Simulation summary

## (11-20) rhombohedral GeSb2Se4 surface (#166), 3.8 Å film
r2SCAN meta-GGA results
remark: doubtful: it includes the strain energy of another functional's geometry
surface energy per unit area: -0.19 J/m^2

## thortveitite-type As2Cd2O7
MACE-MPA-0+D3(BJ) (machine-learned potential) results
formation energy per atom: -1.42 eV/atom

## hexagonal CdSc3 (#194)
DFT (PBE) results
a-axis lattice constant: 6.420 Å
unit cell dimension c: 5.187 Å
ρ: 4.435 g/cc
⟨dNN⟩: 3.168 Å
shortest interatomic distance: 3.167 Å

## (100) tetragonal Au4IN surface (#119), 14.4 Å film
r2SCAN meta-GGA results
surface energy per unit area: 0.47 J/m^2

## orthorhombic AlInPSb (#25), neutral Sb-site vacancy, 32-atom cell, from the pure elements
PET-OMat-S (machine-learned potential) results
formation energy: 1.67 eV

## AuCu3-type LuPd3, neutral Lu-site vacancy, 32-atom cell, Lu-rich
DFT (PBE) results
remark: doubtful: it includes the strain energy of another functional's geometry
formation energy: 5.17 eV

## monoclinic Ca2MnO8Ti2 (#12)
DFT (PBEsol) results
a-axis lattice constant: 11.03 Å
unit cell dimension b: 6.027 Å
unit cell dimension c: 4.921 Å

## monoclinic BiSb5Se3Te6 (#8), neutral Te-site vacancy (site 5 of 6), 45-atom cell, from the pure elements
r2SCAN+D4 results
remark: doubtful: it includes the strain energy of another functional's geometry
formation energy: 1.64 eV

## niccolite (AsNi)
DFT (PBEsol) results
density of states N(E) averaged over approximately EF ± 0.4 eV: 0.573 states/eV per atom

## monoclinic C4TaTi3 (#12)
GFN1-xTB (tight binding) results
V/N: 9.4 Å^3/atom

## orthorhombic Al12NbTa2W (#47), neutral Ta-site vacancy, 32-atom cell
DFT (PBE) results
remark: doubtful: the average over energy may be far from the value at the Fermi level itself, and can even change the other way
density of states N(E) averaged over approximately EF ± 0.4 eV: 0.282 states/eV per atom

## (11-20) trigonal LaLuO3 surface (#156), 5.6 Å film
DFT (PBE) results
surface energy per unit area: 1.09 J/m^2

## (10-10) wurtzite CdO surface, 12.4 Å film
DFT (PBE) results
CBM depth below vacuum: 5.15 eV

## alpha-GaN
PBE0@PBE results
calculated width of the largest electronic gap close to EF: 3.575 eV
calculated ε(lowest unoccupied) − ε(highest occupied): 3.575 eV
lab value: band gap 3.39 eV (wurtzite, 298 K)

## tetragonal BiOCl (P4/nmm), sheet, 1 layer
PBE+D3(BJ) results
cleavage energy: 0.42 J/m^2

## TiSiC2 (P3m1)
PET-OMat-S (machine-learned potential) results
V/N: 11.9 Å^3/atom